Calculated properties

Crystal, Symmetry, Functional, Electron density of states mass [m_e], Effective density of conduction states at 300 K [per cm³], Distance to the next conduction band [eV], Hole mass [m_e], Hole density of states mass [m_e], Effective density of valence states at 300 K [per cm³]
VGaMg2N4, "Pmn21, #31", r2SCAN meta-GGA, 8.7, 6.4e+20, 0.00, 1.7, 2.7, 1.1e+20